Within r2SCAN, a neutral Pb-on-Br antisite (site 2 of 2) in Na2PbMnBr6 (space group R3) (30-atom cell) is found to have an average outward relaxation of the first-neighbor shell around the defect of 0.575 angstrom and a largest atomic shift in the host crystal of 2.351 angstrom.
Within MGGAC, a sheet of SnGeTe2 (space group Pmc21) (2 layers) (remark: doubtful: the cells may differ in a second way, such as a distortion that only some of them made, so their differences needn't come from the stated change) is found to have an IP of 4.01 eV.
Within r2SCAN, Na2HgF4 (space group C2/m) is found to have a mean atomic volume of 14.8 Å^3/atom.
Within PBEsol, MnFe2Pt (space group I4/mmm, #139) (remark: not the ground state) is found to have an electronic density of states near the Fermi level (within about 0.4 eV) of 1.138 states/eV per atom, a spin polarisation of the electronic states near the Fermi level of 3.04 % and a largest single-site spin moment (m_max) of 3.091 μ_B.
Within r2SCAN+rVV10, Fe_In (site 1 of 3) in In3BAs2Sb2 (space group P1, #1) (1 in every 12 substituted) (remark: doubtful: it includes the strain energy of another functional's geometry) is found to have a substitution energy of 1.24 eV.
Within PBEsol, NbMoPd4 (space group Pmmm, #47) is found to have a mean atomic volume of 14.9 Å^3/atom.
A (100) slab of CaTi2WO8 (space group C2/m, #12) (thickness t = 10.5 Å) was studied in MGGAC, where its electron affinity χ equals 4.94 eV.
Within EV93, N_i^{0} in InGa6AlN8 (space group F-43m, #216) (simulation box of 32 atoms) is found to have a theoretical max. energy gap near EF of 0.542 eV and a theoretical highest occupied to lowest unoccupied eigenvalue gap of 0.542 eV.
Within r2SCAN, As substituting for Ga in V2GaC (space group P63/mmc) (1 in 8) is found to have an electronic density of states near the Fermi level (within about 0.4 eV) of 0.583 states/eV per atom.
A (010) slab of Cd3HgS3Se (space group Cm, #8) (thickness t = 10.4 Å) was studied in r2SCAN+D4 (remark: doubtful: it includes the strain energy of another functional's geometry), where its specific surface energy equals 0.43 J m⁻².
HfTiSiGeO8 (space group Imm2, #44) was studied in HSE06, where its average distance from Si to its 6 nearest neighbors equals 1.831 angstrom.
A (100) slab of Pt8PdCu2 (space group C2/m, #12) (thickness t = 13.4 Å) was studied in r2SCAN, where its specific surface energy equals 2.02 J m⁻².
Within PET-OMat-S (machine-learned potential), Sn2Ge6Se3STe4 (space group Pm, #6) is found to have a transverse sound velocity vt of the polycrystalline aggregate of 1.774 km/s and an elastic Debye temperature θD of 195.5 K.
Within MACE-MPA-0 (machine-learned potential), NbMo2Pt (space group Ama2) is found to have a softest optical mode frequency at q = 0 (negative if unstable) of 54.63 cm⁻¹.
A 2D sheet of P2WO8 (space group P-3m1, #164) (number of layers: 1) was studied in r2SCAN, where its electron affinity χ equals 8.08 eV.
Within PBEsol, a (10-11) slab of HfV6Sn6 (space group P6/mmm, #191) (thickness t = 12.4 Å) is found to have a work function Φ of 4.41 eV.
The (11-20) surface of SrCaNCl (space group R3m) (11.2 Å film) was studied in revTPSS (remark: doubtful: it includes the strain energy of another functional's geometry), where its specific surface energy equals 0.87 J m⁻².
Ca3Cu7Ga2 (space group C2/m, #12) was studied in PBEsol, where its electronic density of states near the Fermi level (within about 0.4 eV) equals 0.465 states/eV per atom.
Within PBEsol, a (111) slab of Cs2ThI6 (space group Fm-3m, #225) (thickness t = 20.6 Å) is found to have a theoretical energy band gap of 3.03 eV.
A 2D sheet of CoC4N2H8O4 (space group C2/m, #12) (thickness of 2 layers) was studied in rVV10 (remark: doubtful: the run may have ended in a false, metastable or unconverged electronic or spin state), where its work function Φ equals 4.68 eV.
Br_Se in Sc5SeS4 (space group R-3m, #166) (1 in every 4 substituted) was studied in BEEF-vdW, where its electronic density of states near the Fermi level (within about 0.4 eV) equals 0.572 states/eV per atom.
Within PBEsol, a (010) slab of La2AlSi (space group Amm2, #38) (thickness t = 4.5 Å) is found to have a specific surface energy of 1.17 J m⁻².
Ca2Ta2O7 (space group C2/m) was studied in HSE12+SOC, where its theoretical minimum direct energy gap equals 6.918 eV.
Within LDA, Al_Si (site 1 of 2) in dizirconium silicide (Zr2Si) (space group P31m, #157) (1 in every 9 substituted) is found to have an electronic density of states near the Fermi level (within about 0.4 eV) of 0.909 states/eV per atom.